Calculations on Rb substituting for Ba (site 2 of 2) in 9R-BaRuO3 (R-3m) (1 in 6) with LDA yield a mean density of states in a window of roughly ±0.4 eV centred on EF of 0.599 states/eV per atom.
Calculations on YSc4 (C2/m) with r²SCAN+D3(BJ) yield a mean density of states in a window of roughly ±0.4 eV centred on EF of 1.724 states/eV per atom.
With LDA, we obtain for a substitutional zinc impurity at the gallium site in GaTi4GeN2 (P-6m2) (1/4 substitution) a mean density of states in a window of roughly ±0.4 eV centred on EF of 0.491 states/eV per atom.
Calculations on Ni2PdMn (P4/mmm) with PBEsol yield a mean density of states in a window of roughly ±0.4 eV centred on EF of 1.117 states/eV per atom, a spin polarization near EF of 10.18 % and a highest spin moment of any atom of 3.383 Bohr magnetons.